First-principles data

r²SCAN run on Ta₄CrFe₃ (space group P4/mmm, tetragonal) finished: near-Fermi-level density of states (DOS, window half-width ≈ 0.4 eV) = 0.707 states/eV per atom, spin polarization ratio near the Fermi energy = 22.57 %, largest local spin magnetic moment μ_spin = 1.732 μ_B
DFT-LDA run on BaPtZn₃ (space group I4mm, tetragonal), neutral Pt vacancy (VPt), 25-site supercell finished: near-Fermi-level density of states (DOS, window half-width ≈ 0.4 eV) = 0.510 states/eV per atom
HSE run on Pd₃AgCu₂ (space group P4/mmm, tetragonal) finished: near-Fermi-level density of states (DOS, window half-width ≈ 0.4 eV) = 0.373 states/eV per atom
r²SCAN run on La₅Sn₃I (space group P6₃/mcm, hexagonal) finished: near-Fermi-level density of states (DOS, window half-width ≈ 0.4 eV) = 0.792 states/eV per atom
HSE run on Ti₂PtSi₂ (space group P4/mbm, tetragonal), neutral Ti antisite on the Pt site (TiPt), 30-site supercell finished: near-Fermi-level density of states (DOS, window half-width ≈ 0.4 eV) = 0.394 states/eV per atom
HSE06+D3(BJ) run on Hf₂Pt₃Se₅Te₅ (space group P1, triclinic), neutral Li at an interstitial site (Liᵢ), 30-site supercell finished: near-Fermi-level density of states (DOS, window half-width ≈ 0.4 eV) = 0.261 states/eV per atom
GGA-PBEsol run on Ca₂Pt₄AuSn₃ (space group P4̄m2, tetragonal) finished: near-Fermi-level density of states (DOS, window half-width ≈ 0.4 eV) = 0.416 states/eV per atom
vdW-DF-C09 run on Cs₂Cd₂AsBi (space group P4mm, tetragonal) finished: near-Fermi-level density of states (DOS, window half-width ≈ 0.4 eV) = 0.110 states/eV per atom
DFT-LDA run on AgNi₅Te₈ (space group I4̄m2, tetragonal), neutral Ag antisite on the Ni site (AgNi) (4-fold site), 28-site supercell finished: near-Fermi-level density of states (DOS, window half-width ≈ 0.4 eV) = 0.604 states/eV per atom
SOGGA run on HfZr4C5 (space group I4/mmm), neutral C vacancy (next to 4 Hf and 2 Zr), 50-atom cell finished: near-Fermi-level density of states (DOS, window half-width ≈ 0.4 eV) = 0.162 states/eV per atom
MGGAC run on VRhNi2 (space group P4/mmm) finished: near-Fermi-level density of states (DOS, window half-width ≈ 0.4 eV) = 0.975 states/eV per atom
optB88-vdW run on SrPtCuAl₅ (space group Imm2, orthorhombic), neutral Al antisite on the Pt site (AlPt), 32-site supercell finished: near-Fermi-level density of states (DOS, window half-width ≈ 0.4 eV) = 0.274 states/eV per atom
HISS run on Fe₂₅Ir₂ (space group Immm, orthorhombic), dopants on nearby sites finished: near-Fermi-level density of states (DOS, window half-width ≈ 0.4 eV) = 0.394 states/eV per atom, spin polarization ratio near the Fermi energy = -57.15 %, largest local spin magnetic moment μ_spin = 3.105 μ_B
HSE run on CaCu₂Zn₉ (space group P6/mmm, hexagonal), neutral Zn vacancy (VZn) (8-fold site), 36-site supercell finished: near-Fermi-level density of states (DOS, window half-width ≈ 0.4 eV) = 0.238 states/eV per atom
optB88-vdW run on MgInBi (space group Pnma), neutral In-on-Bi antisite, 24-atom cell finished: near-Fermi-level density of states (DOS, window half-width ≈ 0.4 eV) = 0.346 states/eV per atom
HSE run on Ti₃SiC (space group Cmcm, orthorhombic), substitutional Mn impurity at the Ti site (MnTi) (14-fold site), site fraction 1/18 finished: near-Fermi-level density of states (DOS, window half-width ≈ 0.4 eV) = 0.434 states/eV per atom, spin polarization ratio near the Fermi energy = -0.89 %, total spin moment m_s of the cell = 3.934 μ_B, largest local spin magnetic moment μ_spin = 3.590 μ_B
HSE run on TiZnIn₂ (space group P4/mmm, tetragonal), substitutional Cu impurity at the Zn site (CuZn), site fraction 1/8 finished: near-Fermi-level density of states (DOS, window half-width ≈ 0.4 eV) = 0.277 states/eV per atom
optB88-vdW run on NbMo₃S₈, two-dimensional crystal finished: near-Fermi-level density of states (DOS, window half-width ≈ 0.4 eV) = 0.327 states/eV per atom
GGA-PBEsol run on Zr₃Ta₄C₇ (space group C2/m, monoclinic), substitutional Hf impurity at the Zr site (HfZr) (site 1 of 2), site fraction 1/9 finished: near-Fermi-level density of states (DOS, window half-width ≈ 0.4 eV) = 0.269 states/eV per atom
GGA-PBEsol run on CaZnAl (space group C2/m, monoclinic) finished: near-Fermi-level density of states (DOS, window half-width ≈ 0.4 eV) = 0.479 states/eV per atom
r²SCAN run on Ta₃MoC₂ (space group P3m1, trigonal) finished: near-Fermi-level density of states (DOS, window half-width ≈ 0.4 eV) = 0.323 states/eV per atom
BEEF-vdW run on V7Pt (space group I4/mmm), Nb substituting for V (next to 4 Pt and 10 V), 1 in 28 finished: near-Fermi-level density of states (DOS, window half-width ≈ 0.4 eV) = 0.955 states/eV per atom
r²SCAN run on KV2Br2Cl4 (space group C2) finished: near-Fermi-level density of states (DOS, window half-width ≈ 0.4 eV) = 0.443 states/eV per atom, spin polarization ratio near the Fermi energy = 100 %, largest local spin magnetic moment μ_spin = 2.318 μ_B, formation energy referenced to the P3̄1m phases of KV₂Cl₆ and KV₂Br₆ = -6.764 meV per atom
DFT-LDA run on Ti₄SiC₂S (space group P6̄m2, hexagonal), substitutional P impurity at the C site (PC), site fraction 1/8 finished: near-Fermi-level density of states (DOS, window half-width ≈ 0.4 eV) = 0.409 states/eV per atom
OFR2 run on NbRhCu₄ (space group F4̄3m, cubic), substitutional Fe impurity at the Rh site (FeRh), site fraction 1/4 finished: near-Fermi-level density of states (DOS, window half-width ≈ 0.4 eV) = 0.504 states/eV per atom, spin polarization ratio near the Fermi energy = -13.71 %, total spin moment m_s of the cell = 0.852 μ_B, largest local spin magnetic moment μ_spin = 2.188 μ_B
rev-vdW-DF2 run on PtTe₂ (space group P3̄m1, trigonal), substitutional Zn impurity at the Pt site (ZnPt), site fraction 1/9 finished: near-Fermi-level density of states (DOS, window half-width ≈ 0.4 eV) = 0.399 states/eV per atom
r2SCAN+rVV10 run on Rh₂ZnGe (space group P4/mmm, tetragonal), substitutional Co impurity at the Rh site (CoRh), site fraction 1/16 finished: near-Fermi-level density of states (DOS, window half-width ≈ 0.4 eV) = 0.402 states/eV per atom
r2SCAN+SOC run on Mo3Co3Al2 (space group R32), Zn substituting for Al, 1 in 8 finished: near-Fermi-level density of states (DOS, window half-width ≈ 0.4 eV) = 0.847 states/eV per atom
M11-L run on Hf₄Bi₂AsP (space group P3̄m1, trigonal), neutral P interstitial (Pᵢ), 32-site supercell finished: near-Fermi-level density of states (DOS, window half-width ≈ 0.4 eV) = 0.375 states/eV per atom
r²SCAN run on CaMg₅Sc₄ (space group P4/mmm, tetragonal) finished: near-Fermi-level density of states (DOS, window half-width ≈ 0.4 eV) = 0.953 states/eV per atom
r²SCAN run on Ni₃In₂Bi (space group P6̄m2, hexagonal) finished: near-Fermi-level density of states (DOS, window half-width ≈ 0.4 eV) = 0.478 states/eV per atom
GGA-PBEsol run on HfPt₆Ga (space group P4/mmm, tetragonal), neutral Hf vacancy (VHf), 32-site supercell finished: near-Fermi-level density of states (DOS, window half-width ≈ 0.4 eV) = 0.596 states/eV per atom